Crystal & Symmetry & System & Theory & Remark & Result \\
\hline
Al3Sc & Pm-3m & Co on Al's site at the superlattice intrinsic stacking fault on (111), with a shift of 1/3[-1-12] & PBEsol on r2SCAN geometries & not checked against measurements; this method finds another magnetic state & ΔE_seg (site adjacent to the fault plane, nearest position, negative = segregation favored) -0.292 eV \\
MoSi2 & I4/mmm, #139 & Ta at the Si position (Ta(Si)) & r2SCAN + defect scattering theory & not checked against measurements; only the initial slope, as a whole at.% may add far less; may not be converged with the cell's size & orientationally averaged specific residual resistivity (dilute limit) 30.4 μΩ cm per at.%; specific residual resistivity along the a axis (dilute limit) 33.9 μΩ cm per at.%; out-of-plane (c-axis) residual resistivity per at.%, dilute limit 23.6 μΩ cm per at.% \\
solid Ga(py)I3 & - & molecular crystal, space group P-1, 2 formula units per primitive cell & r2SCAN+rVV10//rev-vdW-DF2 & the same calculation in rev-vdW-DF2 missed its lab check on differences between like compounds & static energy of sublimation ΔE_sub, phonons and molecular vibrations excluded 118.9 kJ/mol; ΔH_subl at T = 298 K 113.7 kJ/mol \\
clean (100) surface of TiN & - & reaction SiH2I2 → SiH2I* + I*, in-plane cell area 1.16 nm² & optB88-vdW//r2SCAN+rVV10 & not checked against measurements & ΔE, separated reactants → adsorbed products -2.29 eV \\
amorphous In-Ga-O with In:Ga = 3:1 & - & O atom (bonded to 2 In and 1 Ga; 3.75 Å from the defect) at interstitial H (charge -1; as a hydroxyl; nearest metals In at 2.7 Å, In at 2.7 Å, In at 2.7 Å, Ga at 2.8 Å and In at 3.2 Å) & DFT (r2SCAN) & not checked against measurements; a learned potential made the glass; metals trap two of the electrons, and in HSE06 such forms are almost never as stable as charge +1; includes a lasting rearrangement of the glass; without the cell's charged background, about 0.2 eV higher per unit of positive charge; with the core hole its sign may differ & O 1s binding energy shift without final-state effects, relative to the O average in the defect-free film -0.48 eV; initial-state contribution to the O 1s binding energy shift, referenced to the same atom with no defect present 0.42 eV \\
amorphous Si3N4 with 4.3 NH2 and 4.3 NH per nm² & - & reaction N-H* + TiCl4 → N-TiCl3* + HCl at a full inhibitor layer of acetylacetone (enol) (bound by Hacac + NH2* → C5H7O2* + NH3; 3.4 per nm²), less one molecule per cell,, 1.16 nm² cell & optB88-vdW//r2SCAN+rVV10 & not checked against measurements; its edge-sharing tetrahedra may be unusually reactive; one patch of a glass that a learned potential made; the slab has a lower form & ΔE_TS (vs. separated reactants) 0.92 eV; surface reaction barrier starting from the adsorbed state 2.06 eV; ΔE, separated reactants → adsorbed products 0.78 eV; overall reaction energy, separated reactants to separated products 0.48 eV \\
amorphous Al2O3 surface with an OH density of 7.2 nm⁻² & - & reaction O-H* + Ru(tmm)(CO)3 → O-Ru(CO)3(tmm·H)* (Ru(tmm)(CO)3 = tricarbonyl(trimethylenemethane)ruthenium) at a full inhibitor layer of ethanol (bound by EtOH + OH* → C2H5O* + H2O; 5.4 per nm²), in-plane cell area 1.11 nm² & rev-vdW-DF2//r2SCAN+rVV10 & not checked against measurements; from a constrained structure, not a true saddle; one patch of a glass that a learned potential made; the slab has a lower form & ΔE_TS (vs. separated reactants) 4.31 eV; surface reaction barrier starting from the adsorbed state 4.78 eV; transition-state energy difference between the inhibited and uninhibited surfaces (inhibited − uninhibited, each at its best site) 3.61 eV \\
atomic F on the Al-terminated γ-TiAl(110) surface & - & indices of the four-atom cell, 1.5 F atoms/nm², most stable site & r2SCAN+rVV10 on rescaled rev-vdW-DF2 geometries & the same calculation in rev-vdW-DF2 missed its lab check on pure metals; the slab may have a lower magnetic state & adsorption energy (F taken from gaseous HF minus ½ H2, negative if exothermic) -1.61 eV \\
a free-standing (001) film of 7 cation layers cut from monoclinic (P21/c) HfO2 & - & bare & r2SCAN+rVV10 & not checked against measurements & mean surface M–(μ_2-O) bond distance 2.03 Å; mean QTAIM charge of surface O with 2 nearest-neighbour cations -1.28 e; mean surface M–(μ_3-O) bond distance 2.04 Å; mean QTAIM charge of surface O with 3 nearest-neighbour cations -1.27 e; mean surface M–(μ_4-O) bond distance 2.23 Å; mean QTAIM charge of surface O with 4 nearest-neighbour cations -1.36 e \\
InGaZnO4 (amorphous, low density, 5.24 g/cm³) & - & Zn atom (neighbours O at 1.97, 2.00 and 2.03 Å; H at 1.66 Å; nearest metal Zn at 2.80 Å; 1.66 Å from the defect) at interstitial H (charge -1; as H on metal; nearest metals Zn at 1.7 Å, Zn at 1.8 Å, Ga at 3.3 Å, In at 3.5 Å and In at 3.6 Å) & LAK on r2SCAN geometries & such values missed their lab check; a learned potential made the glass; usually not the lowest form at this charge; includes a lasting rearrangement of the glass & QCC C_Q for Zn-67 -13.0 MHz; η_Q 0.23 \\
CH3CH2CHC* → CH3CHCHC* + H* on Al/Ni-terminated NiAl(110) & - & - & r2SCAN+rVV10//rev-vdW-DF2 & the same calculation in rev-vdW-DF2 missed its lab check & forward barrier E_a,fwd, referenced to the adsorbed reactant 1.03 eV \\
amorphous hydrogenated silicon with 10 at.% hydrogen content (simulated as H12Si108) & - & reaction Si-H + H2O → Si-OH + H2 of one molecule with one Si-H bond, at one 1.5 Å bond picked for a low transition state, with the attacked Si bonded to H at 1.50, Si at 2.32, Si at 2.37 and Si at 2.38 Å, and the leaving H to 1 Si, with the molecule beside it, before it reacts & r2SCAN+rVV10 & a learned potential made the glass; other bonds change too & Bader charge on Si at the site of attack 0.51 e; Bader charge on the leaving H atom -0.63 e; q_Bader(O of the molecule) -1.36 e; Bader charge on the transferred H atom 0.66 e \\
CCN(ads) → C2(ads) + N(ads) on Si-terminated Mo3Si(110) & - & - & optB88-vdW//rev-vdW-DF2 & the same calculation in rev-vdW-DF2 missed its lab check & forward barrier E_a,fwd, referenced to the adsorbed reactant 1.06 eV \\
bare (0001) face of ruthenium & - & NH3 adsorbed, in-plane cell area 1.01 nm² & transition-state theory on rev-vdW-DF2//r2SCAN+rVV10 & this method missed its lab check on desorption & Arrhenius activation energy of molecular desorption at 250 °C 1.05 eV; log10 of the first-order rate constant for molecular desorption in s⁻¹ at 150 °C 2.9; log10 of the first-order rate constant for molecular desorption in s⁻¹ at 250 °C 5.4; log10 of the first-order rate constant for molecular desorption in s⁻¹ at 350 °C 7.0; log10 of the first-order rate constant for molecular desorption in s⁻¹ at 450 °C 8.1 \\
AlSb & F-43m & Co on Al's site & r2SCAN+rVV10 with HSE06 band edges & spin-orbit coupling matters here, and is left out; less sure for a partly filled d or f shell; this method missed its lab check & trap level E_t − E_v (0/-) 0.22 eV; trap depth E_c − E_t (0/-) 1.54 eV \\
hydroxylated bixbyite In2O3(111), with 3.4 bridging OH per nm² & - & band of the bend of OH bonded to Hf and In (the higher in wavenumber of 2 such; one mode per cell) at the reacting site after the step O-H* + HfCl4 → O-HfCl3* + HCl, 1.8 nm² cell & r2SCAN+rVV10 & not checked against measurements; the product may have lower forms & infrared intensity per cell for polarization perpendicular to the surface 74 km/mol \\
polar orthorhombic (Pca21) ZrO2 with Pb on 3.12% of the cation sites and compensating vacancies on 1.56% of the O sites & - & fully relaxed, single Zr31PbO63 SQS & r2SCAN+rVV10 & not checked against measurements & direction-averaged optical permittivity 5.12 \\
CH3C* → CH2C* + H* on Al/Co-terminated CoAl(110) & - & - & optB88-vdW//rev-vdW-DF2 & the same calculation in rev-vdW-DF2 missed its lab check & forward barrier E_a,fwd, referenced to the adsorbed reactant 0.75 eV \\
gas-phase reaction SeMe(NH2) → SeMe + NH2 & - & - & a collision-limit estimate on r2SCAN-D4//PBE0-D3(BJ) & not checked against measurements & log10 k_∞ (s⁻¹), upper bound, 200 °C -7.1; log10 k_∞ (s⁻¹), upper bound, 300 °C -2.8; log10 k_∞ (s⁻¹), upper bound, 400 °C 0.2 \\
gas-phase reaction Al(N(CH3)2)2(EtCp) → Al(cyclo[C(CH2CH2)CHCHCHCH])(N(CH3)2) + HN(CH3)2 & - & - & r2SCAN+rVV10//PBE0-D3(BJ) & the same calculation in ωB97M-V missed its lab check on main-group barriers; a bond opens before this saddle, over an unknown barrier & activation enthalpy at 298 K (one step) 143.5 kJ/mol \\
polar orthorhombic (Pca21) ZrO2 with Si on 6.25% of the cation sites and uncompensated vacancies on 1.56% of the O sites & - & stress-free, one quasi-random Zr30Si2O63 cell, single domain, axis 1 the long one and 3 along the polarization as counted from fluorite & hybrid DFT (HSE06) & not checked against measurements & C11 290 GPa; C22 371 GPa; C33 371 GPa; C23 124 GPa; C13 86 GPa; C12 110 GPa \\
the first intermediate in the aqueous cleavage of the Si-O bond of SiH2(OH)-OSiH3 (a cluster model of hydrogen silsesquioxane) by HF with H3O⁺ & - & 3 further explicit waters, etchant at 1 mol/L, its parts already together, associative path; at this point: adduct & ωB97M-V/SMD//B3LYP-D4 & - & Si-O WBO (bond to leaving group) 0.65; IAO partial charge of the central Si 1.40 e; q_IAO(leaving O) -0.99 e; WBI(Si–F, new bond) 0.50 \\
Ge & Fd-3m & cleavage through a sheet of interstitial H in the (111) plane, 3.58 H per nm² or 1 per 2 primitive cells of the plane, neutral cell, cut between atomic planes 2.46 Å apart, with H on the relaxed surface after cleaving & DFT (r2SCAN) & - & work function Φ (of the face with H) 4.56 eV \\
F-transfer step from adsorbed CF3 to the Ir(211) surface, CF3* → CF2* + F* & - & - & harmonic transition-state theory on RPBE//rev-vdW-DF2 & - & log10 k_f(200 °C) in s⁻¹ 11.9; log10 k_f(300 °C) in s⁻¹ 12.0; log10 k_f(400 °C) in s⁻¹ 12.1; log10(k_rev/s⁻¹) at 300 °C, per site at unit coverages 5.7 \\